Computed values

PBEsol ΔSCF on r2SCAN+rVV10 geometries gives a C atom (in C4H8O; bonded to H, O and C, and to O of the surface) of reacted butanal (inserted into a surface Si-O bond) on amorphous SiO2 with a surface fluorine density of 4.1 nm⁻² (at a coverage of 0.69/nm²) (remark: not checked against measurements; one small patch, and a learned potential made the glass; the surface is metastable, as it has a lower form; other products may be lower) a core-level C 1s binding-energy shift (relative to C bonded to H, O and C in gaseous butanal) of 0.51 eV.